| Crystal | Case | Functional | Remark | Result |
|---|---|---|---|---|
| transition state 1 in the aqueous-phase Al–N scission of the AlN model cluster Al(OH)F(H₂O)-NHAl(OH)₂(H₂O) by H₃PO₄ | 3 further explicit waters, etchant at 1 mol/L, a path on which the metal first binds the new group; at this point: Al-O forms | ωB97M-V/SMD//B3LYP-D4 | - | Al-N Wiberg bond order (bond to the leaving group) 0.47; intrinsic atomic orbital charge on the central Al 1.52 e; intrinsic atomic orbital charge on the leaving N -1.04 e; Al-O Wiberg bond order (forming bond) 0.15 |
| third TS in the oxidation of the Al-N linkage of Al(OH)₂(H₂O)-NH₂ (cluster model of AlN) by Br₂ in water | 3 further explicit waters, etchant at 1 mol/L, multistep oxidation; at this point: Al-N breaks | ωB97M-V/SMD//B3LYP-D4 | a structure keeps a stray imaginary mode | Al-N Wiberg bond order (bond to the leaving group) 0.08; intrinsic atomic orbital charge on the central Al 1.56 e; intrinsic atomic orbital charge on the leaving N -0.69 e |